DFT results

formula & symmetry & theory & remark & result \\
\hline
Ga$_{3}$Nb$_{3}$Ti$_{7}$Sb$_{3}$ & P$\bar{6}$2m, No. 189 & r2SCAN+rVV10 & the magnetic order is undecided & largest atomic magnetic moment 0.42 μ_B; μ$_{0M}$ 0.00 T; abs((N_↑ − N_↓)/(N_↑ + N_↓)) at E$_{F}$ 0.00 %; E(lowest non-FM order) − E(FM) -3 meV per magnetic atom \\
AlFeSr$_{2}$O$_{6}$ & P4/mmm, No. 123 & r2SCAN+U & - & largest atomic magnetic moment 3.17 μ_B; μ$_{0M}$ 0.44 T; abs((N_↑ − N_↓)/(N_↑ + N_↓)) at E$_{F}$ 43 %; E(lowest non-FM order) − E(FM) 12 meV per magnetic atom \\
IrEuNaH$_{6}$ & F$\bar{4}$3m, No. 216 & r2SCAN & - & largest atomic magnetic moment 6.75 μ_B; μ$_{0M}$ 0.82 T; E(lowest non-FM order) − E(FM) 3 meV per magnetic atom \\
GaMn$_{2}$Ge & I4mm, No. 107 & r2SCAN & - & largest atomic magnetic moment 3.52 μ_B; μ$_{0M}$ 0.01 T; abs((N_↑ − N_↓)/(N_↑ + N_↓)) at E$_{F}$ 29 % \\
In$_{3}$Ba$_{7}$O$_{2}$ & Cmmm, No. 65 & r2SCAN+rVV10 & the magnetic order is undecided & largest atomic magnetic moment 0.16 μ_B; μ$_{0M}$ 0.02 T; abs((N_↑ − N_↓)/(N_↑ + N_↓)) at E$_{F}$ 33 % \\
SrZnFeP$_{2}$O$_{8}$ & P$\bar{1}$, No. 2 & r2SCAN+U & - & largest atomic magnetic moment 3.42 μ_B; μ$_{0M}$ 0.00 T; E(lowest non-FM order) − E(FM) -1 meV per magnetic atom \\
Ni$_{5}$SrP$_{2}$ & C2/m, No. 12 & r2SCAN & the magnetic order is undecided & largest atomic magnetic moment 0.23 μ_B; μ$_{0M}$ 0.08 T; abs((N_↑ − N_↓)/(N_↑ + N_↓)) at E$_{F}$ 27 %; E(lowest non-FM order) − E(FM) 1 meV per magnetic atom \\
MoYO$_{3}$ & Pnma, No. 62 & r2SCAN & - & largest atomic magnetic moment 1.50 μ_B; μ$_{0M}$ 0.00 T; E(lowest non-FM order) − E(FM) -156 meV per magnetic atom \\
KSbO3-type Ru$_{3}$Bi$_{3}$O$_{11}$ & - & r2SCAN & the magnetic order is undecided & largest atomic magnetic moment 0.71 μ_B; μ$_{0M}$ 0.04 T; abs((N_↑ − N_↓)/(N_↑ + N_↓)) at E$_{F}$ 41 %; E(lowest non-FM order) − E(FM) -29 meV per magnetic atom \\
CrGaNiO$_{4}$ & P4$_{1}$22, No. 91 & r2SCAN+U & - & largest atomic magnetic moment 2.43 μ_B; μ$_{0M}$ 0.00 T; E(lowest non-FM order) − E(FM) -8 meV per magnetic atom \\
Nb6PdGa & Pm-3 & r2SCAN & the magnetic order is undecided & largest atomic magnetic moment 0.16 μ_B; μ$_{0M}$ 0.15 T; abs((N_↑ − N_↓)/(N_↑ + N_↓)) at E$_{F}$ 18 %; E(lowest non-FM order) − E(FM) 3 meV per magnetic atom \\
Ni$_{3}$CuO$_{4}$ & Cmmm, No. 65 & r2SCAN+U & the magnetic order is undecided & largest atomic magnetic moment 1.66 μ_B; μ$_{0M}$ 0.00 T \\